| Compound | Symmetry | System | Theory | Remark | Result |
|---|---|---|---|---|---|
| ZrSSe | - | 2D form, in-plane ε_xx = ε_yy = +0.8% | PET-MAD-S 1.6+D3(BJ) (machine-learned potential) | - | E_strain 1.420 meV per atom; average in-plane stress (tensile positive) 0.695 N/m |
| WMo | Cmmm | -2% biaxial strain in the (100) plane | EAM (force field) | - | E_strain 21.56 meV per atom; average in-plane normal stress (+ tensile, − compressive) -10.90 GPa |
| ordered Ga0.5Al0.5Sb | R3m, #160 | -3% isotropic strain within the (0001) plane | PET-OMAD-S+D3(BJ) (machine-learned potential) | - | E_strain 18.87 meV per atom; average in-plane normal stress (+ tensile, − compressive) -3.707 GPa |
| AgCu4 | C2/m, #12 | (100) plane strained biaxially by +2%, remaining dimensions unchanged | EAM (force field) | - | E_strain 10.14 meV per atom; average in-plane normal stress (+ tensile, − compressive) 5.888 GPa |
| ZnGeN2 | P3m1, #156 | +1.5% isotropic strain within the (0001) plane | PBE+D3(BJ) | - | E_strain 5.296 meV per atom; average in-plane normal stress (+ tensile, − compressive) 4.686 GPa |
| Sn2Cd2Se3Te | Pmmm, #47 | (001) plane strained biaxially by +2.25%, remaining dimensions unchanged | PBE | doubtful | E_strain 8.844 meV per atom |
| zinc-blende GaP | F-43m | -3% biaxial strain in the (001) plane, other dimensions held | PET-OMat-S (machine-learned potential) | - | E_strain 21.94 meV per atom; average in-plane normal stress (+ tensile, − compressive) -5.991 GPa |
| wurtzite CdTe | - | strained +1.5% in shear between [0001] and [1-100] | PET-OMat-S (machine-learned potential) | - | E_strain 0.242 meV per atom; stress in shear 0.154 GPa |
| cubic SrTiO3 | - | +4.5% isotropic strain within the (001) plane | r²SCAN+D3(BJ) | - | E_strain 52.90 meV per atom; average in-plane normal stress (+ tensile, − compressive) 14.57 GPa |
| ZnSiO3 | Imm2, #44 | (010) plane strained biaxially by +2%, remaining dimensions unchanged | PET-OMat-S (machine-learned potential) | - | E_strain 11.91 meV per atom; average in-plane normal stress (+ tensile, − compressive) 10.02 GPa |
| Ge2SiN4 | Cc, #9 | -1.5% isotropic strain within the (100) plane | PET-MAD-S 1.6 (machine-learned potential) | - | E_strain 6.796 meV per atom; average in-plane normal stress (+ tensile, − compressive) -6.850 GPa |
| Al2PSb | P-4m2 | +1.2% shear strain between [110] and [001] | r²SCAN+D3(BJ) | - | E_strain 0.544 meV per atom; stress in shear 0.616 GPa |
| ordered PbS0.6Te0.4 | I4/mmm, #139 | -0.75% isotropic strain within the (110) plane | LDA | - | E_strain 1.650 meV per atom; average in-plane normal stress (+ tensile, − compressive) -1.221 GPa |
| TiO2(B) | C2/m | +2.4% uniaxial strain along [001] | Buckingham (force field) | - | E_strain 3.384 meV per atom; uniaxial stress (+ tensile, − compressive) 3.930 GPa |
| CsI | Fm-3m | -3% biaxial strain in the (001) plane | PBE | - | E_strain 8.536 meV per atom; average in-plane normal stress (+ tensile, − compressive) -0.811 GPa |
| ordered PbS0.5Se0.5 | - | 2D form, -2% in-plane uniaxial strain perpendicular to the shortest lattice vector | PBEsol | doubtful | E_strain 2.161 meV per atom; in-plane uniaxial stress (+ tensile, − compressive) -0.751 N/m |
| Ge2SeTe | Cm | +1.2% shear strain between [100] and [010] | PBEsol | doubtful: a label or description may not fit the structure that was computed | E_strain 0.253 meV per atom; stress in shear 0.289 GPa |
| FeCoW2O8 | P2, #3 | (001) plane strained biaxially by +3%, remaining dimensions unchanged | MACE-MPA-0 (machine-learned potential) | - | E_strain 17.73 meV per atom; average in-plane normal stress (+ tensile, − compressive) 7.369 GPa |
| fluorite-type SrCl2 | Fm-3m | +0.75% shear strain between [110] and [001] | PBE | - | E_strain 0.054 meV per atom; stress in shear 0.065 GPa |
| wurtzite BeO | - | +3.6% isotropic strain within the (0001) plane | Tersoff (force field) | - | E_strain 30.49 meV per atom; average in-plane normal stress (+ tensile, − compressive) 17.16 GPa |
| In2GeHfO7 | Cm, #8 | -1.5% isotropic strain within the (001) plane | PBE | - | E_strain 3.830 meV per atom; average in-plane normal stress (+ tensile, − compressive) -2.823 GPa |
| Mg4GeSiO8 | P3m1, #156 | +2.25% isotropic strain within the (10-10) plane | rigid-ion Morse (force field) | - | E_strain 7.261 meV per atom; average in-plane normal stress (+ tensile, − compressive) 4.575 GPa |
| cubic perovskite CsHgCl3 | - | under uniaxial strain of +1.5% in the [110] direction | PBE+D3(BJ) | - | E_strain 0.450 meV per atom; uniaxial stress (+ tensile, − compressive) 0.432 GPa |
| wurtzite CdSe | P63mc, #186 | under uniaxial strain of +3% in the [0001] direction | PET-OMAD-S+D3(BJ) (machine-learned potential) | - | E_strain 4.429 meV per atom; uniaxial stress (+ tensile, − compressive) 1.790 GPa |
| ordered Sn0.5Si4.5C | Cm, #8 | under uniaxial strain of -3% in the [010] direction | LDA | doubtful | E_strain 7.590 meV per atom |
| Ti4VN5 | R-3m, #166 | (11-20) plane strained biaxially by +2.25%, remaining dimensions unchanged | MACE-MPA-0 (machine-learned potential) | - | E_strain 15.88 meV per atom; average in-plane normal stress (+ tensile, − compressive) 11.59 GPa |
| Mo4SSeTe6 | - | 2D form, in-plane ε_xx = ε_yy = -3% | PET-MAD-S 1.6 (machine-learned potential) | - | E_strain 19.54 meV per atom; average in-plane stress (tensile positive) -6.188 N/m |
| ZrMoSe4 | - | 2D form, +2% in-plane uniaxial strain perpendicular to the shortest lattice vector | GFN1-xTB (tight binding) | - | E_strain 1.980 meV per atom; in-plane uniaxial stress (+ tensile, − compressive) 0.968 N/m |
| D0a MoNi3 | - | strained +0.75% in shear between [010] and [001] | EAM (force field) | doubtful: it relaxed to a cell whose proportions differ from the given one's by over 8% | E_strain -0.087 meV per atom; stress in shear -0.137 GPa |
| ordered Ge0.75Si0.25O2 | P2, #3 | (001) plane strained biaxially by +1%, remaining dimensions unchanged | PBE | - | E_strain 2.727 meV per atom; average in-plane normal stress (+ tensile, − compressive) 5.120 GPa |
| Fe2Co3Ni2 | I4mm, #107 | under uniaxial strain of +1.2% in the [110] direction | PET-OMat-S (machine-learned potential) | - | E_strain 0.364 meV per atom; uniaxial stress (+ tensile, − compressive) 0.883 GPa |
| Al4NPAs2 | Cm, #8 | -1.5% isotropic strain within the (001) plane | GFN1-xTB (tight binding) | - | E_strain 3.026 meV per atom; average in-plane normal stress (+ tensile, − compressive) -1.698 GPa |